Simulation summary

At the DFT-PBE level, CsRu2S2 (I4/mmm) shows a density of 6.02 g/cm³, a cohesive energy of 4.66 eV/atom and a states at Fermi level of 0.29 per eV per atom.
According to r²SCAN+rVV10, the (130) surface of Sr2InN (Cmcm) has a surface energy of 0.71 J/m2.
At the VASP (PBEsol) level, GaSb–35% AlSb solid solution with 10^18.5 cm⁻³ Be doping, grown at 520 °C (anion share 0.5) shows a log10 of the holes per cm³ of 18.53 and a supersaturation of -0.323 eV.
According to DFT (r2SCAN), MnP-type CoAs has a magnetic moment of 0.17 μB/atom.
At the r²SCAN+rVV10 level, the (10-10) surface of Mg2PoTe (P3m1) shows a surface energy of 0.39 J/m2.
At the DFT (r2SCAN) level, the (210) surface of TaMnFeSi (F-43m) (no spin) shows a work function of 4.03 eV.
At the DFT (r2SCAN) level, K2SnWO6 (Fm-3m) shows a formation energy of -2.18 eV/atom.
At the r²SCAN+rVV10 level, rhombohedral gold gallium oxide AuGaO$_{2}$ (R$\bar{3}$m, no. 166) shows a formation energy of -1.38 eV/atom.
According to r²SCAN+rVV10, cubic intermetallic LiTiPtAl (F$\bar{4}$3m, no. 216) has a magnetic moment of 0.00 μB/atom.
According to RPBE, Rh$_{3}$Ag/Rh(111) (ε = +2%, T = 200 °C) has a d-band centre of -1.57 eV and a lowest exchange energy with the second layer of 1.10 eV.
At the DFT (r2SCAN) level, a (001)-oriented surface of SmMg2Si2 (P4/mmm) shows a surface energy of 1.15 J/m2.
At the r²SCAN+rVV10 level, the (0001) rhombohedral mercury zirconium telluride Hg$_{2}$Zr$_{3}$Te$_{8}$ surface (R$\bar{3}$m, no. 166) shows a surface energy of 0.15 J/m2.
According to hybrid DFT (HSE06), LiBe2AlO4 (R-3m) has a calculated band gap of 9.02 eV.
According to r²SCAN+rVV10, monoclinic lithium magnesium chloride LiMgCl$_{3}$ (C2/m, no. 12) has a calculated band gap of 6.07 eV.
According to VASP (PBEsol with hybrid band edges), 3% CuGaS$_{2}$-alloyed CuAlS$_{2}$:Be (N_Be = 10^19.5 cm⁻³, T$_{growth}$ = 950 °C, anion share = 1, Cu share = 1) has a log10 of the holes per cm³ of 14.71, a log10 of the compensating charge per cm³ of 19.37 and a supersaturation of -0.220 eV.
At the HSE06+D3 level, orthorhombic potassium lithium bismuth antimonide K$_{4}$Li$_{2}$BiSb (Pmma, no. 51) shows a formation energy of -0.55 eV/atom.